First-principles data

formula, case, theory, remark, "monolayer thickness (from the uncoated surface's top atom to the molecules', not counting H) [Å]"
bare AlN(10-10), "ordered monolayer of the phosphonic acid C2H7O3P (R-PO(OH)2 → RPO3H* + H*, R = ethyl, H* on a surface anion), 4.32 molecules per nm², 2 per cell", rev-vdW-DF2, "this kind of calculation missed its lab check; protons moved, so the layer isn't quite the equation's product; the molecules pull a cation off the surface, and may etch it", 4.9